- amorphous In-Ga oxide (In:Ga = 2:1), In atom (bonded to 4 O; to 5 O without the defect; 2.41 Å from the defect) at interstitial H (charge +1; as a hydroxyl; nearest metals In at 2.4 Å, In at 2.4 Å, In at 3.0 Å, Ga at 3.1 Å and Ga at 3.1 Å): LAK on r²SCAN geometries (remark: such values missed their lab check, which had only other elements; a learned potential made the glass; the sign means little, as η is near 1) QCC C_Q for In-115 292 MHz
- non-crystalline In-Zn oxide of metal composition In:Zn = 5:1, In atom (bonded to 6 O at 2.11 to 2.38 Å), undefected host, quenched structure no. 7: r²SCAN with semicore states (remark: such values missed their lab check, which had only other elements; a learned potential made the glass) QCC C_Q for In-115 -233 MHz
- amorphous In-Zn oxide (In:Zn = 2:1), In atom (bonded to 5 O and 1 H; to 4 O without the defect; 1.89 Å from the defect) at an O vacancy holding two H (charge 0; as two H on metals; the missing O was bonded to 2 In and 2 Zn; nearest metals Zn at 2.1 Å, In at 2.3 Å, In at 2.5 Å, In at 3.0 Å and Zn at 3.3 Å): r2SCAN (remark: such values missed their lab check, which had only other elements; a learned potential made the glass; includes a lasting rearrangement of the glass) QCC C_Q for In-115 -176 MHz, electric-field-gradient (EFG) asymmetry η 0.78